Calculations on Mn substituting for Si in B20 CoSi in P213 (1 in 16) with vdW-DF2 (remark: doubtful: the moment doesn't fit the electron count, so bands are partly filled on this k-mesh) yield a net spin moment of the cell of 3.407 μB and a largest spin moment on one atom of 2.980 μB.
With LDA, we obtain for neutral tin on the gallium site in Fe3GaSn2 in P6/mmm (36-atom supercell) (remark: doubtful) a net spin moment of the cell of 0.117 μB and a largest spin moment on one atom of 1.866 μB.